First-principles data

Formula & System & Functional & Remark & Stable charge state q at E_F = E_V (amorphous ZrO2) [e] & Stable defect charge for the Fermi level at the bottom of the conduction band of amorphous ZrO2 [e] \\
\hline
oxygen vacancy near the a-ZrO2/a-Al2O3 interface & 1.8 Å from interface 1 in a-ZrO2, coordinated by 4 Zr & HISS & one site in one model; shallow levels aren't counted; a lower structure may be missing & 2 & 0.00 \\